Q: What does r2SCAN give for Sc4Ir7Si6 in Im-3m?
A: The principal component of the electric field gradient at the scandium site is 7.65 ×10²¹ V/m², the η_Q(Sc) is 0.00, the abs(C_Q) for Sc is 40.7 MHz, the highest-frequency Sc NQR line is 8.72 MHz, the principal component of the electric field gradient at the silicon site is -0.08 ×10²¹ V/m² and the η_Q(Si) is 0.00.